Calculated properties

Task: estimate the r2SCAN+rVV10 result for the reaction MoOF3* + H2 → MoHOF2* + HF on AlN(0001) with its topmost Al atoms 75% NH₂-capped and 25% NH₃-capped, following MoOF₄ chemisorption via N-H* + MoOF₄ → N-MoOF₃* + HF (1.00 nm² supercell) (remark: the polar slab has an unscreened field; the precursor's own reaction is doubtful; the reference surface relaxed to a lower form).
Answer: d_TS(Mo–H) of the bond formed in the reaction 1.92 angstrom, transition-state distance of the cleaved H-H bond 1.08 angstrom, d_TS(Mo–F) of the bond cleaved in the reaction 2.58 angstrom, lower limit of the transition-state imaginary frequency 199 cm⁻¹ and zero-point energy difference between the transition state and the separated reactants 0.14 eV